First-principles data

formula; symmetry; method; E_form(RPA) normalised by the number of Li atoms [eV]
LiRuGe; Pnma, No. 62; derived from the RPA on formation and cohesion (on PBEsol's orbitals); -0.86
LiMgGa₂; I4/mmm, No. 139; derived from the RPA on formation and cohesion (on PBEsol's orbitals); -0.91
Li₂CoSi₃; P6₃/mmc, No. 194; derived from the RPA on formation and cohesion (on PBEsol's orbitals); -0.80
Li₈GaGe; R-3m, No. 166; derived from the RPA on formation and cohesion (on PBEsol's orbitals); -0.31
Li3Sn; Fm-3m; derived from the RPA on formation and cohesion (on PBEsol's orbitals); -0.55
Li₅Sn₂; R-3m, No. 166; derived from the RPA on formation and cohesion (on PBEsol's orbitals); -0.62
Li5In; C2/m; derived from the RPA on formation and cohesion (on PBEsol's orbitals); -0.22